IrBi3 (Im-3) | PET-OMat-S (machine-learned potential) | G_VRH 37.24 GPa | E_VRH 96.02 GPa | elastic stiffness coefficient c11 144.5 GPa | elastic stiffness coefficient c12 41.68 GPa | elastic stiffness coefficient c44 29.94 GPa | Poisson's ratio (Hill) 0.289
ordered In0.5Al0.5As (P3m1, #156) | r2SCAN meta-GGA | G_VRH 35.04 GPa | E_VRH 89.29 GPa | elastic stiffness coefficient c11 116.0 GPa | elastic stiffness coefficient c12 45.68 GPa | elastic stiffness coefficient c13 32.69 GPa